First-principles data

compound & symmetry & functional & remark & enthalpy of mixing ΔH_mix from the I4mm end members BaPtSb₃ and SrPtSb₃ [meV per atom] \\
\hline
orthorhombic barium strontium platinum antimonide BaSrPt₂Sb₆ & Amm2 & r2SCAN meta-GGA & doubtful: it includes the strain energy of another functional's geometry & 2.338 \\